Calculated properties

## short-circuited Fe(001)/BaTiO3(001)/Fe(001) capacitor with a tetragonal P4mm film, 17 cation planes thick, ending in BaO, bcc Fe strained to fit the film, abrupt single-domain model, planes counted from the interface that the polarization points away from
r²SCAN+rVV10 results
remark: not checked against measurements
N(EF) in cation plane 1: 0.012 per eV per cation
N(EF) in cation plane 2: 0.25 per eV per cation
N(EF) in cation plane 3: 0.0023 per eV per cation
N(EF) in cation plane 4: 0.12 per eV per cation
N(EF) in cation plane 5: 0.0018 per eV per cation
N(EF) in cation plane 6: 0.17 per eV per cation